RbNaSmNbO5 (space group P4/nmm)
functional: r²SCAN
cell volume per atom: 15.1 A^3/atom